First-principles data

## Ba3Pd8Au (space group R3m)
r²SCAN results
Ba 5d contribution to N(E$_F$) in states per eV per Ba atom: 0.24
Pd 4d contribution to N(E$_F$) in states per eV per Pd atom: 0.69
Au 5d contribution to N(E$_F$) in states per eV per Au atom: 0.065